At the PBEsol ΔSCF on r²SCAN geometries level, a W atom (bonded to 2 O at 2.02 to 2.10 Å and 7 W at 2.67 to 3.20 Å; bonded to the added O; in the electrode's outer plane) at interstitial O (1.3 Å outside the electrode's outer plane) in a stack of amorphous Al2O3 capacitor with W(110) electrodes and 6.2 excess O atoms per nm² (remark: atoms' shifts narrowly missed their lab check; one small model of the interface; the stack has a lower, rebuilt form) shows a Fermi-level-referenced W 4f7/2 binding energy (calibrated with one measured line) of 31.50 eV, a W 4f CLS vs. the average BE in the defect-free electrode interior of 0.34 eV, an initial-state contribution to the W 4f core-level shift relative to the mean line position inside the electrode without the defect of 0.41 eV and a contribution of final-state effects to the tungsten 4f XPS shift from the mean peak position inside the electrode of the defect-free system of -0.07 eV. According to harmonic transition-state theory on rev-vdW-DF2, WCl6* dissociation to WCl5* + Cl* over Si-precovered, Si-terminated tetragonal WSi2(112) (14.5 adatoms/nm²) (surface cell area 1.24 nm²) (remark: this method missed its lab check on clean surfaces' barriers; the layer rearranges into a lower form than its reference; an adsorbed state may be short-lived; the search may have missed a lower arrangement of the layer) has a base-10 logarithm of the forward reaction rate constant in s⁻¹ at 200 °C of 11.7, a base-10 logarithm of the forward reaction rate constant in s⁻¹ at 300 °C of 11.9 and a base-10 logarithm of the forward reaction rate constant in s⁻¹ at 400 °C of 12.0.